DFT results

RbLiF2 [C2/c] (+2% uniaxial strain along [100], other dimensions held) was studied in DFT-PBEsol, where its computed smallest valence-to-conduction band gap at the same k-point equals 6.278 eV.